{"formula": "zinc-blende InP", "sg": "F-43m", "case": "F_i, N_defect = 1e20 cm^-3, charge state -1, free-carrier scattering omitted", "xc": "HSE06 (partly with r2SCAN force constants) + T-matrix and Boltzmann transport", "remark": "the same calculation in r2SCAN missed its lab check on dopants that give free carriers; the defect's scattering is probably a little low", "average rate of phonon scattering by defects at 0.5 THz from bond-stiffness changes alone [ns⁻¹]": 0.027, "average rate of phonon scattering by defects at 1 THz from bond-stiffness changes alone [ns⁻¹]": 0.63, "average rate of phonon scattering by defects at 1.5 THz from bond-stiffness changes alone [ns⁻¹]": 6.1, "average rate of phonon scattering by defects at 2 THz from bond-stiffness changes alone [ns⁻¹]": 31, "average rate of phonon scattering by defects at 3 THz from bond-stiffness changes alone [ns⁻¹]": 25}
{"formula": "monoclinic HfO2", "case": "Mg_Hf–N_O complex, lowest formation energy configuration for each q", "xc": "HSE", "remark": "the supercell may bias an open shell's anisotropy; not checked against measurements", "∂E^f/∂ε_biax, (001) plane, tensile ε > 0, q = +2, E_F = VBM [meV/%]": -109, "rate of change of formation energy with axial tensile strain, stress applied along [100] only, charge +2, electron chemical potential at the valence band maximum [meV/%]": -21}
{"formula": "Mo(NMe2)4 adsorbed on dried amorphous SiO2, with strained, exposed Si and 1.4 free OH per nm²", "case": "coverage 0.69 per nm², reacted: split into MoC6H18N3 (on O) and C2H6N (on Si), 1 Mo-N bond opened", "xc": "r2SCAN+rVV10", "remark": "this method missed its lab check; one small patch, and a learned potential made the glass; the surface is metastable, as it has a lower form; other products may be lower", "adsorption energy of the reacted state relative to the gas-phase molecule (negative if exothermic) [eV]": -2.64}
{"formula": "α-GaN", "case": "Ti_i, net magnetization 0 μB (q = +4), 1 μB (q = +3)", "xc": "r²SCAN", "remark": "such barriers missed their lab check, and real ones can be far lower", "non-radiative electron-capture barrier by Marcus theory, starting from charge state +4 [eV]": 0.67, "classical activation energy for hole capture at charge +3, from the CC diagram [eV]": 0.03, "non-radiative hole-capture barrier by Marcus theory, starting from charge state +3 [eV]": 0.03}
{"formula": "Ru(c-C(CH2CH2)CHCHCHCHCH)* → Ru* + c-C(CH2CH2)CHCHCHCHCH* on Ru(10-15)", "xc": "RPBE//rev-vdW-DF2", "remark": "this method puts whole depositions too far uphill", "reaction energy with each species adsorbed separately [eV]": 0.22}
{"formula": "HfZrO4", "sg": "Pc", "case": "W on Hf's site, net spin 3 μB at charge -1 and 2 μB at charge -2", "xc": "r²SCAN", "remark": "one charge is never the lowest (negative U); from an extrapolated curve; such barriers missed their lab check, and real ones can be far lower", "classical electron capture barrier at charge -1 from the configuration coordinate diagram [eV]": 0.13, "non-radiative electron-capture barrier by Marcus theory, starting from charge state -1 [eV]": 0.14}
{"formula": "adsorbed SiI3 on Si-terminated Mo3Si(110)", "xc": "rev-vdW-DF2", "shortest Si–Mo bond length between adsorbate and surface [Å]": 2.47, "shortest I–Mo bond length between adsorbate and surface [Å]": 2.96, "longest intra-adsorbate I-Si bond length [Å]": 2.68}
{"formula": "amorphous Si3N4 surface with 4.3 NH2 nm⁻² and 4.3 NH nm⁻²", "case": "reaction [C5H7O2]* + Hf(NMe2)4 → NMe2* + [C5H7O2]Hf(NMe2)3 (Hf(NMe2)4 = tetrakis(dimethylamido)hafnium) at a full inhibitor layer of acetylacetone (enol) (bound by Hacac + NH2* → C5H7O2* + NH3; 3.4 per nm²), less one molecule per cell,, at a gas pressure of 10 Pa, in a 1.16 nm² simulation cell", "xc": "transition-state theory on r2SCAN+rVV10", "remark": "not checked against measurements; from a constrained structure, not a true saddle; its edge-sharing tetrahedra may be unusually reactive; one patch of a glass that a learned potential made; the final products' energy is unknown; the slab has a lower form; with estimated vibrations", "log10 of the net turnover frequency in s⁻¹ at 150 °C, neglecting competing reactions": -42.5, "log10 of the net turnover frequency in s⁻¹ at 250 °C, neglecting competing reactions": -35.7, "log10 of the net turnover frequency in s⁻¹ at 350 °C, neglecting competing reactions": -31.0}
{"formula": "anatase TiO2:Ga,P (1 Ga and 1 P at Ti sites, 16-formula-unit cell)", "case": "most stable of the configurations tested, unstressed P1 structure, axes as in ideal anatase with a ≤ b, single-domain constant-strain values at 0 K", "xc": "r2SCAN+rVV10 with PBEsol's Born charges and ε∞", "remark": "this method missed its lab check; the cell is polar, so this may be a frozen ferroelectric's response", "mean static dielectric constant ε_0": 38.9, "static κ along the a axis": 45.8, "b-axis static dielectric constant": 48.3, "c-axis static dielectric constant": 22.7}
{"formula": "c-BN", "case": "Na_B, N_defect = 1e20 cm^-3, charge state -2, free-carrier scattering omitted", "xc": "HSE06 (partly with r2SCAN force constants) + T-matrix and Boltzmann transport", "remark": "the same calculation in r2SCAN missed its lab check on dopants that give free carriers; the defect's scattering is probably a little low", "average phonon-defect scattering rate at 3 THz [ns⁻¹]": 0.48, "average phonon-defect scattering rate at 4 THz [ns⁻¹]": 1.9, "average phonon-defect scattering rate at 6 THz [ns⁻¹]": 32, "average phonon-defect scattering rate at 8 THz [ns⁻¹]": 570, "average phonon-defect scattering rate at 12 THz [ns⁻¹]": 100, "average phonon-defect scattering rate at 16 THz [ns⁻¹]": 130}
{"formula": "single Mo adatom on Mg-substituted Co(0001) (Mg in 1/4 of the top layer)", "xc": "transition-state theory on r2SCAN+rVV10 with RPBE's prefactor", "remark": "not checked against measurements; the adatom is metastable, as it's lower once it enters or rearranges the surface; the added element's arrangement is assumed; the prefactor is assumed, and may be tenfold off", "site-exchange rate per path with a top-layer atom, 25 °C [s⁻¹]": 0.0029, "site-exchange rate per path with a top-layer atom, 100 °C [s⁻¹]": 3.4, "site-exchange rate per path with a top-layer atom, 250 °C [s⁻¹]": 11000, "site-exchange rate per path with a top-layer atom, 400 °C [s⁻¹]": 930000}
{"formula": "diamond-cubic Ge", "sg": "Fd-3m", "case": "Mg on Ge's site, with the pure elements as reservoirs", "xc": "rev-vdW-DF2 with HSE06 band edges", "remark": "an unsure finite-size correction; not checked against measurements", "formation energy with the Fermi level at midgap [eV]": 1.21, "defect charge state q (E_F at midgap) [e]": -2}
{"formula": "OH neutral loss (ZrCl(OH)3⁻ → ZrCl(OH)2⁻, gas phase)", "xc": "ωB97M-V//ωB97X-D3(BJ)", "remark": "not checked against measurements; the ion is at best metastable; a dipole-bound anion wouldn't show in this basis", "ΔE_diss(0 K) [eV]": 4.76}
{"formula": "planar-constrained hexagonal h-Al0.75Sc0.25N with 8.33% of the cations replaced by Ga", "case": "lattice-matched in plane to wurtzite (0001), biaxially strained by -1%, one SQS supercell (Al32Sc12Ga4N48)", "xc": "r2SCAN+rVV10", "remark": "not checked against measurements", "unit-cell edge length a [Å]": 3.191, "lattice constant c [Å]": 4.565}
{"formula": "clean Mo(110) surface", "case": "tricarbonyl(trimethylenemethane)ruthenium adsorbed on a full inhibitor layer of (dimethylamino)trimethylsilane (bound by SiMe3(NMe2) → SiC5H14N* + ½ H2; 2.0 per nm²), supercell area of 1.54 nm²", "xc": "optB88-vdW//r2SCAN+rVV10", "remark": "not checked against measurements; it binds more strongly between the inhibitors; its electronic state is in doubt", "adsorption energy for molecular (undissociated) adsorption, negative if favourable [eV]": -0.41}
{"formula": "gaseous GeH2F2", "case": "name: difluorogermane", "xc": "ωB97M-V//ωB97X-D3(BJ)", "remark": "not checked against measurements", "first adiabatic ionization energy [eV]": 12.15, "adiabatic EA [eV]": 0.17, "negative-ion vertical detachment energy [eV]": 2.47}
{"formula": "TiN(111), with a full layer of O in the places of the next N, after adsorbing 6.5 Cl per nm²", "case": "reaction 1/2 Cl2(g) → Cl(surface), cell area 0.93 nm²", "xc": "RPBE//r2SCAN+rVV10", "remark": "not checked against measurements; a rebuilt layer, which a real surface needn't reach", "average ΔE of reaction over the coverage range from zero to the present coverage [eV]": -1.39, "incremental reaction energy, averaged from 3.2 per nm² up to this coverage [eV]": -0.71}
{"formula": "otherwise Cl-covered Si(001)-2×1", "case": "reaction Si3H8(g) → Si2H5* + SiH3* (dissociative adsorption) at the two atoms of one dimer (bare Si and bare Si), 2.36 nm² cell", "xc": "transition-state theory on HSE06-D3(BJ)//r2SCAN+rVV10 with a ωB97M-V cluster correction", "remark": "r2SCAN+rVV10 missed its lab check on barriers", "log10 reaction rate (s⁻¹ per free site, from the gas, 1 Torr, 400 °C)": 2.5, "log10 reaction rate (s⁻¹ per free site, from the gas, 1 Torr, 600 °C)": 1.9, "log10 reaction rate (s⁻¹ per free site, from the gas, 1 Torr, 800 °C)": 1.5, "log10 reaction rate (s⁻¹ per free site, from the gas, 1 Torr, 1000 °C)": 1.3, "log10 surface reaction rate constant (s⁻¹, from the adsorbed state, 400 °C)": 8.7, "log10 surface reaction rate constant (s⁻¹, from the adsorbed state, 600 °C)": 9.4}
{"formula": "amorphous In-Ga-Zn-O (In:Ga:Zn = 2:2:1)", "case": "O atom (bonded to 2 Ga and 1 Zn; 1.95 Å from the defect) at interstitial H (charge +1; as a hydroxyl; nearest metals Zn at 2.4 Å, In at 2.4 Å, Zn at 2.6 Å, Ga at 2.7 Å and Zn at 2.9 Å)", "xc": "r²SCAN", "remark": "such values missed their lab check; a learned potential made the glass", "C_Q(¹⁷O) [MHz]": 4.93, "electric field gradient asymmetry parameter": 0.49}
{"formula": "gaseous LaCl3(SMe2)⁻", "case": "doublet, anion of: trichloro(dimethyl sulfide)lanthanum", "xc": "ωB97X-D3(BJ)", "largest chlorine–lanthanum–sulfur bond angle [°]": 164}
{"formula": "LaPd2Ga2", "sg": "P4/nmm", "case": "r2SCAN structure", "xc": "r2SCAN + Boltzmann transport with a constant mean free path", "remark": "this method missed its lab check; a lower, magnetic state may exist; the mean Hall coefficient's sign depends on the scattering that is assumed; the bands' parts of the mean Hall coefficient nearly cancel, so unequal scattering could change even its sign; so anisotropic that a polycrystal's value can lie far from the mean", "ordinary Hall effect (OHE) coefficient in a weak a-axis magnetic field at 295 K (negative for electrons) [×10⁻¹⁰ m³/C]": -1.18, "ordinary part of the weak-field Hall coefficient at 295 K for H//c (R_H < 0 if electron-like) [×10⁻¹⁰ m³/C]": 0.490, "direction-averaged ordinary low-field Hall coefficient R_H at 295 K (negative for electrons) [×10⁻¹⁰ m³/C]": -0.625}
{"formula": "the gas-phase dissociative electron attachment e⁻ + Ag(CNMe) → Ag⁻ + CNMe", "case": "CNMe: methyl isocyanide", "xc": "r2SCAN-D4//ωB97X-D3(BJ)", "remark": "not checked against measurements", "0 K thermochemical threshold energy [eV]": -0.76}
{"formula": "F_O in a-InGaZnO4", "case": "oxygen site, original nearest neighbors: Zn 1.96 Å, In 2.03 Å, In 2.08 Å", "xc": "DD-PBE0", "remark": "a learned potential made the glass; not checked against measurements; one site in one model; the ion has left its site, so it's more like an interstitial near a neutral vacancy; includes a lasting rearrangement of the glass", "E_CBM - E(-1/+1) [eV]": 0.38}
{"formula": "gaseous Nb(OEt)", "case": "name: ethoxoniobium", "xc": "B2GP-PLYP-D3(BJ)//ωB97X-D3(BJ)", "remark": "the singlet is spin-contaminated, so the true gap may differ much", "E_el(S = 0) − E_el(S = 2) [eV]": 0.47}
{"formula": "breakdown of CCC already adsorbed on Si-terminated Mo5Si3(110) into C2* and adsorbed C", "xc": "harmonic transition-state theory on RPBE//rev-vdW-DF2", "remark": "the saddle has no imaginary mode on a rigid slab", "log10 of the forward rate coefficient in s⁻¹ at 200 °C": -8.0, "log10 of the forward rate coefficient in s⁻¹ at 300 °C": -4.4, "log10 of the forward rate coefficient in s⁻¹ at 400 °C": -1.8, "log10 of the backward rate constant in site⁻¹ s⁻¹ at 300 °C and unit coverages": 7.5}
{"formula": "gas-phase reaction Zr(NMe2)4 + H2O → Zr(NMe2)3(OH) + HNMe2", "xc": "ωB97M(2)//PBE0-D3(BJ)", "remark": "not checked against measurements; the reactants first form a complex; the barrier from the reactants' complex may be much higher", "apparent enthalpy barrier of the single step at 298 K, relative to infinitely separated reactants [kJ mol⁻¹]": -28.1}
{"formula": "fcc Ir(100) roughened by a half-monolayer strip of its own atoms between two straight steps", "case": "steps about 13.6 Å apart, 74 Å² surface cell", "xc": "r2SCAN + Boltzmann transport", "remark": "this method missed its lab check", "complement of the specularity parameter, 1 - p (0 for specular scattering)": 0.546, "resistivity increase due to surface scattering times film thickness, per surface, for thick films, averaged over the direction of current flow [μΩ cm nm]": 4.05, "(ρ − ρ_bulk)·t per surface of a thick film (current along [011], ∥ steps) [μΩ cm nm]": 3.11, "surface-scattering resistivity × thickness per surface of a thick film, for transport across the steps along [01-1] [μΩ cm nm]": 4.99}
{"formula": "layered hexagonal (held flat) AlN with compensating vacancies on 2.08% of the cation sites and compensating vacancies on 2.08% of the N sites", "case": "Al47N47 supercell, cell shape and volume relaxed to zero stress", "xc": "r2SCAN+rVV10", "effective coordination number of Al": 4.6, "average bond length l_av of Al [Å]": 1.937, "effective coordination number of N": 4.6, "average bond length l_av of N [Å]": 1.938}
{"formula": "interstitial H at the coincidence interface of B20 CoSi(001) with O-terminated α-quartz SiO2(0001)", "case": "solute at its lowest-energy site, one per 1.54 nm², with SiO2 strained 2.9% and 1.8% to fit a 8:7 surface-cell match at 0° rotation", "xc": "r²SCAN", "remark": "an idealized interface, with no sites tried inside the SiO2; the partner has distorted; the host has moments that may be an artifact; the interface was relaxed in a higher electronic state", "distance from the H solute to the nearest Co atom [Å]": 1.52, "distance from the H solute to the nearest Si atom [Å]": 1.75, "Bader charge of the hydrogen solute [e]": -0.44, "Voronoi polyhedral volume of the H solute atom [Å3]": 13.5}
{"formula": "hydroxylated β-Ga2O3(010), with 5.8 terminal OH and 5.8 bridging OH per nm²", "case": "surface O atom (bonded to H and 2 Ga; donating an H bond to O; 1.7 Å below the surface's top heavy atom; one of 8 alike)", "xc": "r2SCAN+rVV10", "O-H bond distance [Å]": 0.99, "O-Ga bond length (min) [Å]": 1.89, "longest O–Ga bond length [Å]": 1.99, "H···O distance as donor D in D–H···O [Å]": 1.87}
{"formula": "OH-terminated amorphous Al2O3 (7.2 OH nm⁻²)", "case": "Mo(CO)6 adsorbed on a full inhibitor layer of ethanethiol (bound by EtSH + OH* → C2H5S* + H2O; 4.5 per nm²), less one molecule per cell,, at a gas pressure of 10 Pa, in a 1.11 nm² simulation cell", "xc": "transition-state theory on r2SCAN+rVV10", "remark": "not checked against measurements; one patch of a glass that a learned potential made; the slab has a lower form; with estimated vibrations", "log10 of the equilibrium site occupancy (fraction of sites) by the intact molecule at 250 °C, neglecting reactions": -6.7}
{"formula": "elementary step BH2Cl* + * → BH2* + Cl* on Rh(111)", "xc": "harmonic transition-state theory on r2SCAN+rVV10//rev-vdW-DF2", "remark": "the same calculation in rev-vdW-DF2 missed its lab check on barriers; the slab's lower magnetic state isn't used", "log10 of the forward rate coefficient in s⁻¹ at 200 °C": 7.9, "log10 of the forward rate coefficient in s⁻¹ at 300 °C": 8.7, "log10 of the forward rate coefficient in s⁻¹ at 400 °C": 9.3, "log10 of the backward rate constant in site⁻¹ s⁻¹ at 300 °C and unit coverages": 4.9, "log10 of the fraction of gas-phase collisions with the surface that lead to reaction at 300 °C": 0.0}